At the r²SCAN+rVV10 level, BeGa2Te4 (space group I-4) shows a total magnetic moment per atom of 0.00 Bohr magnetons per atom. At the r²SCAN+rVV10 level, CsHgSbTe3 (space group P21/m) shows a total magnetic moment per atom of 0.00 Bohr magnetons per atom.